DFT results

DFT-PBE predicts that CsCl-type TaMo has a C44 of 62.19 GPa, a Poisson's ratio (Hill) of 0.346, a longitudinal wave speed cL in a polycrystal of 4.947 km s⁻¹, an aggregate shear-wave velocity VS of 2.400 km s⁻¹ and a Debye temperature from elastic constants of 313.7 K.

DFT-PBEsol predicts that LiNO3 (space group #167) has a C44 of 20.94 GPa, a Γ-point frequency of the computational cell's topmost phonon branch of 1409 cm^-1, a Poisson's ratio (Hill) of 0.232, a longitudinal wave speed cL in a polycrystal of 5.821 km s⁻¹, an aggregate shear-wave velocity VS of 3.439 km s⁻¹ and a Debye temperature from elastic constants of 536.5 K.